DFT results

At the HSE06 hybrid DFT level, SrCd3O4 (Cmmm) shows a formation energy from the elements of -1.45 eV/atom.